First-principles data

Within PBEsol, In2GaAl2As5 in Imm2 (remark: without LO-TO splitting) is found to have a highest optical phonon frequency at Γ of 365 cm-1.
NaAg$_{3}$ZrTe$_{4}$ in P$\bar{4}$3m was studied in MACE-MPA-0+D3(BJ) (machine-learned potential) (remark: without LO-TO splitting), where its highest optical phonon frequency at Γ equals 221 cm-1.